First-principles data

RPBE//r²SCAN+rVV10 gives the etch step (*O)SiF3 + ClF3(g) → *OClF2 + SiF4(g) (ClF3 breaking the last Si-O back bond; once the site has reacted with 2 HF) on a-SiO2 with F at an areal density of 4.1 × 10¹⁴ cm⁻² (initial d(Si-F) = 1.56, 1.57, 1.57 Å and d(Si-O) = 1.60 Å at the reacting Si, 1.60 Å bond broken, cell area 1.45 nm²) (remark: r2SCAN+rVV10 missed its lab check on barriers; a lower path may exist; one patch of a glass that a learned potential made; one site of one small amorphous model; the surface is metastable, as it has a lower form) an activation barrier (from the adsorbed state) of 2.25 eV, a transition-state energy (relative to the separated reactants) of 2.15 eV and a reverse barrier (from the adsorbed products) of 1.70 eV.